Crystal; Space group; System; Theory; Average DOS within approximately ±0.4 eV of the Fermi level [states/eV per atom]
TaW3S6Te2; P-6m2; -; DFT (LDA); 0.213
CoCuSb6; Pmn21; +4.5% uniaxial strain along [010]; r²SCAN+rVV10; 0.481